Simulation summary

V_S⁰ (3-fold site) in AuS2Sb (space group P-1) (32-atom cell, μi = μi(pure element)) was studied in PET-OMAD-S (machine-learned potential), where its formation enthalpy equals 1.7 eV.